ZnCu3NiCo3 (space group P-6m2), at a pressure of 6 GPa; RPBE; electronic density of states near the Fermi level (within about 0.2 eV) 0.791 states/eV per atom; electron spin polarization in an energy window around EF -53.47 %; largest single-site spin moment (m_max) 1.509 μB